{"formula": "amorphous InGaZnO4 (cooled at 270 K/ps)", "case": "Zn atom (bonded to 4 O; 3.38 Å from the defect) at an O vacancy holding one H (charge -1; as H on metal; the missing O was bonded to 2 In and 2 Ga; nearest metals Ga at 2.1 Å, In at 2.4 Å, Ga at 2.4 Å, In at 2.8 Å and In at 3.2 Å)", "xc": "DFT (r2SCAN)", "remark": "not checked against measurements; a learned potential made the glass; it may ionize in a larger cell; metals trap two of the electrons, and in HSE06 such forms are almost never as stable as charge +1; includes a lasting rearrangement of the glass; without the cell's charged background, about 0.2 eV higher per unit of positive charge; with the core hole its sign may differ", "initial-state Zn 1s core-level binding energy shift relative to the Zn average in the defect-free film [eV]": -0.67, "Zn 1s binding energy shift in the initial-state approximation, relative to the same atom without the defect [eV]": -0.18}